Simulation summary

[HSE12] rhombohedral CaY2Al9 (space group No. 166): density of states within about 0.4 eV of the Fermi level = 0.341 states/eV per atom
[GGA-PBEsol] orthorhombic SrCu2O3 (space group No. 65), H dopant on an O site (6-fold site), substitution level 1/18: density of states within about 0.4 eV of the Fermi level = 0.296 states/eV per atom
[vdW-DF2] Rb2TcCl6 (space group Fm-3m): density of states within about 0.4 eV of the Fermi level = 0.880 states/eV per atom
[LDA] hexagonal NpB2 (space group No. 191): density of states within about 0.4 eV of the Fermi level = 1.083 states/eV per atom, largest spin moment on one atom = 1.059 μB
[r2SCAN+rVV10] orthorhombic ordered Hf0.25Zr0.75Co (space group No. 47), neutral Zr vacancy (site 2 of 2), 32-atom simulation cell: density of states within about 0.4 eV of the Fermi level = 0.895 states/eV per atom
[WC] Ca3La5 (space group P4/mmm): density of states within about 0.4 eV of the Fermi level = 1.487 states/eV per atom
[GGA-PBEsol] rhombohedral Mg4PtSn (space group No. 166), In dopant on a Mg site (10-fold site), 2.08% In-doped (remark: doubtful: the k-mesh, or the interpolation on it, may be too coarse): density of states within about 0.4 eV of the Fermi level = 0.397 states/eV per atom
[r2SCAN+SOC] triclinic Y5TeSe5 (space group No. 2): density of states within about 0.4 eV of the Fermi level = 0.344 states/eV per atom